{"compound": "bare monoclinic ZrO2(001)", "system": "ordered monolayer of the amine C6H7N (R-NH2 → RNH2*, R = phenyl), 3.73 molecules per nm², 1 per cell", "method": "r²SCAN+rVV10 on rev-vdW-DF2 geometries", "remark": "this kind of calculation missed its lab check; such changes were mostly too negative; the surface may rebuild to a lower form", "coating-induced vacuum level shift without band bending [eV]": -1.68}